Simulation summary

Calculations on a neutral native H interstitial (H_{i}) in Fr2PdH6 [Fm-3m] (36-site supercell) with r2SCAN+D3(BJ) yield a net spin magnetisation per cell of 1 Bohr magnetons.
Calculations on Ga substituting for Mo (Ga_{Mo}) in tetragonal BaMoO4 (1/8 substitution) with DFT (r2SCAN) yield a net spin magnetisation per cell of 3 Bohr magnetons and a largest atomic spin magnetic moment of 0.637 Bohr magnetons.
Calculations on the LaYPS (11-20) surface [R3m] (4.0 Å thick layer) with r2SCAN+D3(BJ)+SOC (remark: doubtful) yield a near-Fermi-level density of states (DOS, window half-width ≈ 0.2 eV) of 0.653 states/eV per atom.
Calculations on Sc3NiGa3Ge2 [P-62m] with SevenNet-0 (machine-learned potential) yield a G_Hill of 23.85 GPa, a Young's modulus (Voigt–Reuss–Hill average) of 65.84 GPa, an elastic tensor component C11 of 123.1 GPa, an elastic tensor component C12 of 85.32 GPa, an elastic tensor component C13 of 71.57 GPa and an elastic tensor component C33 of 125.1 GPa.
With DFT (r2SCAN), we obtain for the (100) surface of BaGa2Si2 [Cmcm] (6.4 Å film) a near-Fermi-level density of states (DOS, window half-width ≈ 0.2 eV) of 0.467 states/eV per atom.
Calculations on As substituting for Se (next to 1 Nb and 2 Zr) in a sheet of Zr2NbSe6 (1 in 18) with DFT (r2SCAN) (remark: doubtful) yield a near-Fermi-level density of states (DOS, window half-width ≈ 0.4 eV) of 0.341 states/eV per atom.
Calculations on LaSc2Rh9 [C2/m] with PET-OMAD-S (machine-learned potential) (remark: without LO-TO splitting) yield a highest optical phonon frequency at Γ of 312 cm^-1.
Calculations on VSn3S6Se2 [P2/m] with DFT (r2SCAN) yield a near-Fermi-level density of states (DOS, window half-width ≈ 0.4 eV) of 0.263 states/eV per atom, a DOS spin polarization near E_F of 62.81 % and a largest atomic spin magnetic moment of 1.240 Bohr magnetons.